Computed values

Fe4Co3NiAl8 in Pm-3m
functional: PET-OMat-S (machine-learned potential)
modulus of rigidity (Hill average): 114.8 GPa
E_Hill: 281.8 GPa
max. Γ phonon freq. (computed cell): 390.3 cm^-1
energy relative to the composition-weighted average of FeNiAl2 and FeCoAl2 in their Fm-3m forms: -10.30 meV per atom
VRH Poisson's ratio: 0.227
longitudinal wave velocity of the polycrystalline aggregate: 7.367 km s⁻¹

FePtNi2 in P-6m2
functional: EAM (force field)
modulus of rigidity (Hill average): 50.21 GPa
E_Hill: 136.5 GPa
elastic constant C11: 233.3 GPa
elastic constant C12: 161.4 GPa
elastic constant C13: 102.1 GPa
elastic constant C33: 260.8 GPa

Al2CoRu in P4/mmm
functional: r²SCAN
modulus of rigidity (Hill average): 133.9 GPa
E_Hill: 330.7 GPa
energy relative to the composition-weighted average of AlRu and AlCo in their Pm-3m forms: -11.08 meV per atom
VRH Poisson's ratio: 0.235
longitudinal wave velocity of the polycrystalline aggregate: 7.338 km s⁻¹
aggregate shear-wave velocity VS: 4.318 km s⁻¹

B4As3N in P-43m
functional: PET-OMAD-S+D3(BJ) (machine-learned potential)
modulus of rigidity (Hill average): 133.7 GPa
E_Hill: 321.5 GPa
energy relative to the composition-weighted average of BAs and BN in their F-43m forms: 422.8 meV per atom
VRH Poisson's ratio: 0.202
Vickers hardness predicted by an empirical model: 20.20 GPa
longitudinal wave velocity of the polycrystalline aggregate: 8.288 km s⁻¹